Simulation summary

Within r2SCAN+rVV10, C19H14BrNO5 [P21] is found to have a main component V_zz of the EFG tensor at N of -3.23 ×10²¹ V/m², a N quadrupolar asymmetry parameter η_Q of 0.19, a magnitude of the N quadrupole coupling constant of 1.59 MHz, a highest ν_NQR(N) of 1.27 MHz, a main component V_zz of the EFG tensor at Br of 74.8 ×10²¹ V/m² and a Br quadrupolar asymmetry parameter η_Q of 0.13.
the strontium zinc aluminum silicide Sr2Zn4AlSi3 [P-4m2] was studied in r2SCAN meta-GGA, where its main component V_zz of the EFG tensor at Sr equals 2.72 ×10²¹ V/m², its Sr quadrupolar asymmetry parameter η_Q equals 0.61, its magnitude of the Sr quadrupole coupling constant equals 20.0 MHz, its highest ν_NQR(Sr) equals 3.24 MHz, its main component V_zz of the EFG tensor at Al equals -3.59 ×10²¹ V/m² and its Al quadrupolar asymmetry parameter η_Q equals 0.00.